Computed values

## theta-Al2O3 (C2/m), vacancy of Al, charge -2, spin 1/2, on the Al site with 4 O at a mean 1.77 Å, about Cs symmetry, nucleus: Al with 6 O at 1.84 to 1.96 Å, part of the defect, 3.55 Å from the atom with the most spin
DD-PBE0 on HSE06 geometries results
²⁷Al quadrupolar coupling constant: 5.19 MHz
spin density integrated over the atom's Voronoi cell: 0.000 electrons

## wurtzite aluminum nitride (P6_3mc), P substitutional on Al, charge -3, spin 1/2, about C1 symmetry, nucleus: Al with 4 N at 1.82 to 1.89 Å, 3.13 Å from the atom with the most spin
r²SCAN on HSE06 geometries results
remark: this charge is never the stable one
²⁷Al quadrupolar coupling constant: -3.49 MHz
spin density integrated over the atom's Voronoi cell: 0.010 electrons